Computed values

formula, space group, system, theory, remark, result, measured
Rb₆Si₂O₇, P2₁/c, -, HSE06, -, calculated band-gap energy 4.8 eV, -
wurtzite indium phosphide, P6₃mc, cadmium interstitial defect, "the study of a defect (r2SCAN+rVV10, against HSE06's band edges)", -, ΔHf of the defect at EF = E_VBM + Eg/2 in its most favorable growth limit 2.11 eV; interstitial formation energy at mid-gap (elemental reference) 2.11 eV, -
Ag₂PbZnTe₃S, Cm, -, r2SCAN+rVV10, -, formation energy -0.2 eV per atom, -
SrCaO₂, P4/mmm, -, EOM-CCSD, -, mean F-center absorption energy (EOM-CCSD) 4.11 eV; EOM-CCSD excitation energy of the lowest F-center sub-band 3.74 eV; F-centre absorption band splitting by equation-of-motion CCSD 1.09 eV, -
RbTiSe₂, C2/c, -, r2SCAN+rVV10, the magnetic order is undecided, magnetization M 0.0 μB per atom, -
(0001) 6H-Ba₃SrTa₂O₉ surface, -, -, r2SCAN, with the H2O split, energy of adsorption of H₂O at a metal or metalloid ion site -1.51 eV; adsorption energy difference (CO minus H₂O) at a metal or metalloid cation site 1.19 eV, -
(100) LiGe₂Te₃ surface, Pnma, -, r2SCAN+rVV10, -, surface energy per unit area 0.2 J m⁻², -
Hf₃ZrN₄, P6₃/mmc, -, PBEsol, -, rigidity modulus 172 GPa; Young modulus 429 GPa, -
molybdenum borocarbide, Cmcm, -, r2SCAN, -, magnetization M 0.0 μB per atom, -
Ba₂Ca₂Al₁₅, R3̄m, -, r2SCAN, -, atomic volume 21 A^3/atom, -
LaSn₂, Cmmm, -, r2SCAN+rVV10, -, ρ_calc 7.15 g/cc; energy above the lowest-energy combination of other phases 15 meV per atom; atomisation energy per atom 4.43 eV per atom; D(EF) 0.46 per eV per atom, -
monocalcium aluminate, P2₁/m, -, PBE0, -, calculated min. direct gap 7.66 eV; ρ_calc 3.64 g/cc; energy above the lowest-energy combination of other phases -1 meV per atom, CaAl2O4 (P21/c): density = 2.98 g/cm³ (printed as relative density)